Calculated properties

With PBEsol ΔSCF on r2SCAN+rVV10 geometries, we obtain for a surface Zn atom (bonded to 3 O, and to N of the adsorbate; 0.1 Å above the adsorbate-free surface's top heavy atom; one of 2 alike) beside the adsorbed product of the step Sn(NMe2)4 → Sn(NMe2)3* + NMe2* on adsorbate-free wurtzite-type ZnO(10-10) (adsorbed at an areal density of 0.75/nm²) (remark: its lab check passed, but had no case like this; the product may have lower forms) a core-level Zn 2p3/2 binding-energy shift (relative to the substrate's own line) of -0.07 eV.